r²SCAN gives an O atom (bonded to 1 Ga and 2 Zn; to 1 Ga and 3 Zn without the defect; 2.90 Å from the defect) at an O vacancy holding two H (charge 0; as two H on metals; the missing O was bonded to 2 Ga and 1 Zn; nearest metals Ga at 1.7 Å, Zn at 1.8 Å, Ga at 2.1 Å, Ga at 3.0 Å and Ga at 3.3 Å) in amorphous Ga-Zn-O with Ga:Zn = 2:1 (remark: such values missed their lab check; a learned potential made the glass) a C_Q(¹⁷O) of 4.29 MHz and an EFG asymmetry parameter η of 0.05.